Computed values

InAlO$_3$ in No. 160 (+0.5% uniaxial strain along [11-20]) was studied in DFT-PBEsol, where its frequency of the lowest Γ-point optical mode (negative values denote imaginary frequencies) equals 179.5 cm⁻¹, its orientation-averaged phonon thermal conductivity at room temperature equals 27.10 W/m·K, its κ$_L$ (⊥ c, 300 K) equals 28.91 W/m·K, its lattice thermal conductivity κ$_L$ along c at room temperature equals 23.50 W/m·K and its Tr(κ$_L$)/3 at room temperature with zero isotopic mass variance equals 27.15 W/m·K.